First-principles data

* CaOF (C2/m), +2.4% biaxial strain in the (001) plane: r²SCAN+rVV10 strain energy Es 6.705 meV per atom, mean in-plane stress σ∥ (positive = tensile) 3.368 GPa
* ZnNbF6 (No. 225), (001)-plane biaxial strain: -0.5%: vdW-DF-C09 strain energy Es 0.664 meV per atom, mean in-plane stress σ∥ (positive = tensile) -1.451 GPa